Computed values

r²SCAN predicts that a He interstitial (Heᵢ) in Sc₂S [P4/nmm, no. 129] has a He binding energy (one added atom) of -1.79 eV, a relaxation volume of one He interstitial of 4.8 Å³ and a change in total magnetic moment of the cell on adding one He atom of -1 Bohr magnetons.
r²SCAN gives a (01-12)-oriented delafossite YCuO₂ surface [R-3m, no. 166] a VBM depth below vacuum of 4.57 eV.
RPA on RPBE's orbitals, for r²SCAN's lowest face gives ScZr₂Sb [Cmcm, no. 63] a RPA surface energy of 1.02 J/m².
r²SCAN predicts that a (105)-oriented CaRh₂P₂ surface [I4/mmm, no. 139] has a WF of 3.54 eV.